## reaction Ir(CH3C(O)CC(CH3)O)(acac)2* → Ir(acac)2* + CH3C(O)CC(CH3)O* on Ir(111), acac: acetylacetonate
harmonic transition-state theory on rev-vdW-DF2 results
remark: this method missed its lab check on barriers
200 °C forward rate constant, log10(k/s⁻¹): 6.4
300 °C forward rate constant, log10(k/s⁻¹): 7.6
400 °C forward rate constant, log10(k/s⁻¹): 8.5
log10 of the reverse reaction rate per site in s⁻¹ at unit coverages and 300 °C: 2.4

## the reaction CHCO* → CHC* + O* on Rh(111) precovered with 6.0 CH3C per nm², 1.01 nm² cell
harmonic transition-state theory on optB88-vdW//rev-vdW-DF2 results
remark: the same calculation in rev-vdW-DF2 missed its lab check on clean surfaces' barriers
200 °C forward rate constant, log10(k/s⁻¹): -12.9
300 °C forward rate constant, log10(k/s⁻¹): -8.5
400 °C forward rate constant, log10(k/s⁻¹): -5.3
log10 of the reverse reaction rate per site in s⁻¹ at unit coverages and 300 °C: 0.1

## reaction cyclo[CH2CH2CH2CHCHCH]* → chd* + H* on Si-terminated C54-TiSi2(111), chd: 1,3-cyclohexadiene
harmonic transition-state theory on RPBE//rev-vdW-DF2 results
200 °C forward rate constant, log10(k/s⁻¹): 4.4
300 °C forward rate constant, log10(k/s⁻¹): 6.0
400 °C forward rate constant, log10(k/s⁻¹): 7.1
log10 of the reverse reaction rate per site in s⁻¹ at unit coverages and 300 °C: 11.2

## the reaction CCCC* → 2 C2* on Ni/Si-terminated NiSi(111)
harmonic transition-state theory on RPBE//rev-vdW-DF2 results
remark: the saddle has no imaginary mode on a rigid slab
200 °C forward rate constant, log10(k/s⁻¹): -2.3
300 °C forward rate constant, log10(k/s⁻¹): 0.5
400 °C forward rate constant, log10(k/s⁻¹): 2.5
log10 of the reverse reaction rate per site in s⁻¹ at unit coverages and 300 °C: -1.2